First-principles data

* non-crystalline InGaZnO4 formed by cooling at 3 kelvin per picosecond, H atom (neighbours Zn at 1.62 Å (which has 3 O), Zn at 1.69 Å (4 O); nearest O at 2.44 and 2.44 Å) at interstitial H (charge -1; as H on metal; nearest metals Zn at 1.6 Å, Zn at 1.7 Å, Ga at 2.7 Å, In at 2.9 Å and In at 3.3 Å): HSE06 on r2SCAN geometries (remark: such values missed their lab check, which had only other elements; a learned potential made the glass; usually not the lowest form at this charge) quadrupole coupling C_Q of ²H 0.050 MHz, field-gradient asymmetry η 0.88
* the second transition state in the aqueous cleavage of the Si-N bond of Si(NH2)3-NH2 (a cluster model of silicon nitride) by water (helped by acetic acid), 3 further explicit waters, etchant at 1 mol/L, associative path; at this point: H transfer: ωB97M-V/SMD//B3LYP-D4 Si-N Wiberg bond order (bond to the leaving group) 0.40, intrinsic atomic orbital charge on the central Si 1.71 e, intrinsic atomic orbital charge on the leaving N -0.77 e